LDA predicts that La₃LuN₄ (Pm3̄m) (remark: doubtful) has a GH of 78.04 GPa, a Hill Young's modulus EH of 199.6 GPa, a VRH Poisson's ratio of 0.279, a longitudinal wave speed cL in a polycrystal of 5.606 km s⁻¹, a polycrystalline transverse sound velocity of 3.104 km s⁻¹ and a Debye temperature derived from elastic moduli of 403.6 K.
PET-OMat-S (machine-learned potential) predicts that Ga3AlAs2Bi2 (Pm) has a GH of 25.44 GPa and a Hill Young's modulus EH of 64.37 GPa.